Simulation summary

Task: estimate the r²SCAN result for MoCrNiRu (space group Pmmm).
Answer: paramagnetic Curie temperature θp 482 K, maximum spin-wave velocity 32 km/s and lowest spin-wave speed c_min 16 km/s

Q: What does r²SCAN+rVV10 with HSE06 band edges give for an AlInAs2 (112) [P-4m2] [zincblende (110)]/Ba2BiSbO6 (11-20) [R-3] heterostructure (remark: this method missed its lab check)?
A: The conduction band discontinuity ΔEc (positive if higher in AlInAs2) is -0.25 eV.

Q: What does r²SCAN give for Ti8V2Ir (space group C2/m)?
A: The main component Vzz of the EFG tensor at Ir is 2.56 ×10²¹ V/m² and the Ir-site field-gradient asymmetry parameter is 0.01.

Q: What does r²SCAN + SOC give for ReCeRa2O6 (space group No. 225)?
A: The magnetocrystalline anisotropy K is 2.56 MJ/m³ and the magneto-crystalline anisotropy energy E_MCA is 2.5 meV per magnetic atom.

Q: What does r²SCAN + SOC give for SnCo2FeN (space group No. 123)?
A: The Fe orbital magnetic moment (spin quantization axis along c) is 0.059 μB, the Co orbital magnetic moment (spin quantization axis along c) is 0.009 μB, the Sn orbital magnetic moment (spin quantization axis along c) is -0.002 μB, the N orbital magnetic moment (spin quantization axis along c) is 0.007 μB and the mL(Fe) with spins along the a direction is 0.016 μB.

Q: What does r²SCAN give for EuSi2 on Si(001), with segregated Zr?
A: The interfacial energy is 0.78 J m-2.

Task: estimate the r²SCAN+rVV10 result for Au2RaF12 (space group No. 115).
Answer: main component Vzz of the EFG tensor at Au -3.50 ×10²¹ V/m², Au-site field-gradient asymmetry parameter 0.46, abs(CQ) for Au 46.3 MHz and highest nuclear quadrupole resonance frequency of gold 24.0 MHz

Task: estimate the r²SCAN result for AuTh2Si3 (space group No. 187).
Answer: main component Vzz of the EFG tensor at Th -5.08 ×10²¹ V/m², Th-site field-gradient asymmetry parameter 0.00, abs(CQ) for Th 382 MHz, highest nuclear quadrupole resonance frequency of thorium 115 MHz, main component Vzz of the EFG tensor at Au 29.4 ×10²¹ V/m² and Au-site field-gradient asymmetry parameter 0.00

Task: estimate the r²SCAN result for recoil-free γ-ray resonance absorption by tin-119 in SnZnLa2 (space group No. 11).
Answer: δ(Sn) relative to CaSnO3 or SnO2 1.85 mm/s, quadrupolar splitting for Sn -0.48 mm/s, main component Vzz of the EFG tensor at Sn 5.34 ×10²¹ V/m² and Sn-site field-gradient asymmetry parameter 0.75

Task: estimate the r²SCAN with HSE06 band edges result for a Nb_Zr center in Zr3SiO8 (space group No. 121) (site 4d at 0 0.5 0.25, in the growth that favours it most).
Answer: formation energy with the Fermi level at midgap -0.76 eV

Task: estimate the r²SCAN result for Pt6BaB2 (space group No. 191).
Answer: main component Vzz of the EFG tensor at B -0.18 ×10²¹ V/m², abs(CQ) for B 0.178 MHz and highest nuclear quadrupole resonance frequency of boron 0.089 MHz

Task: estimate the r²SCAN result for FeAu2CrS4 (space group P-3m1).
Answer: Cr-site field-gradient asymmetry parameter 0.33

Task: estimate the r²SCAN + SOC result for Zr6O11 (space group No. 25) (remark: The undoped crystal's own electrons and holes change the coefficient by 10 μV/K or more up to 10¹⁸ per cm³ at 600 K and up to 10¹⁹ at 900 K, and the second set's often at heavier doping and lower temperature too. Those values hang on the gap, and on giving electrons and holes the same relaxation time. r2SCAN usually makes a gap too narrow. HSE06 gives these bands a gap of 1.15 eV).
Answer: intrinsic Saa(300 K) 318 μV K⁻¹ and Seebeck tensor component Sbb at room temperature without doping -526 μV K⁻¹

Task: estimate the r²SCAN result for AuNbTi2 (space group No. 123).
Answer: main component Vzz of the EFG tensor at Au -29.5 ×10²¹ V/m², Au-site field-gradient asymmetry parameter 0.00, abs(CQ) for Au 390 MHz and highest nuclear quadrupole resonance frequency of gold 195 MHz

Task: estimate the r²SCAN+rVV10 result for Au2AgCs6I3 (space group No. 12).
Answer: main component Vzz of the EFG tensor at Au -0.48 ×10²¹ V/m², Au-site field-gradient asymmetry parameter 0.03, abs(CQ) for Au 6.31 MHz and highest nuclear quadrupole resonance frequency of gold 3.16 MHz

Task: estimate the r²SCAN result for GaZn3Ir4 (space group No. 139).
Answer: main component Vzz of the EFG tensor at Ir 2.08 ×10²¹ V/m², Ir-site field-gradient asymmetry parameter 0.94, abs(CQ) for Ir 41.0 MHz and highest nuclear quadrupole resonance frequency of iridium 23.3 MHz

Task: estimate the r²SCAN + SOC result for Ni3Pt (space group P63/mmc).
Answer: magnetocrystalline anisotropy K 4.66 MJ/m³, magneto-crystalline anisotropy energy E_MCA 0.46 meV per magnetic atom, magnetic anisotropy field HK 17 T, magnetic hardness parameter κ 3.43 and theoretical (BH)_max 99 kJ/m³

Q: What does r²SCAN + SOC give for Cr2MnGaN (space group Pmm2)?
A: The Mn orbital magnetic moment (spin quantization axis along c) is 0.006 μB and the mL(Mn) with spins along the a direction is 0.012 μB.

Q: What does r²SCAN give for ZnIrTi4 (space group No. 12)?
A: The main component Vzz of the EFG tensor at Ir is -10.7 ×10²¹ V/m², the Ir-site field-gradient asymmetry parameter is 0.00, the abs(CQ) for Ir is 212 MHz and the highest nuclear quadrupole resonance frequency of iridium is 106 MHz.

Task: estimate the PBEsol result for CsCl-type CdGd.
Answer: Drude plasma energy ħω_p in the majority-spin channel 2.4 eV, density of states at the Fermi energy in the majority spin channel 0.60 per eV per atom, λ (majority spin) 0.47, majority-spin transport electron-phonon coupling constant 0.54, Drude plasma energy ħω_p in the minority-spin channel 2.9 eV and Fermi-level DOS of minority-spin electrons 0.48 per eV per atom

Q: What does HSE06 + SOC give for In0.125Al0.375Ga0.5N/AlxGa1−xN (x = 0.25), pseudomorphic on GaN(0001) (remark: this method failed a lab check: barrier for holes)?
A: The valence band discontinuity ΔEv (positive if higher in In0.125Al0.375Ga0.5N) is 0.014 eV.

Task: estimate the r²SCAN result for AuIr3La2Ge4 (space group No. 115).
Answer: main component Vzz of the EFG tensor at Au 10.7 ×10²¹ V/m² and Au-site field-gradient asymmetry parameter 0.00

Q: What does r²SCAN give for Zn3AuSr (space group No. 107)?
A: The abs(CQ) for Au is 122 MHz and the highest nuclear quadrupole resonance frequency of gold is 61.2 MHz.

Task: estimate the r²SCAN result for Y4PtBi (space group P21/m).
Answer: intraband plasma frequency 0.89 eV, √⟨v_F²⟩ 1.59 ×10⁵ m/s, resistivity–mean free path product (ρλ) 112 ×10⁻¹⁶ Ω m², smallest principal plasma frequency 0.65 eV, highest plasma frequency ωp in any direction 1.14 eV and ρ × λ (best axis) 79.0 ×10⁻¹⁶ Ω m²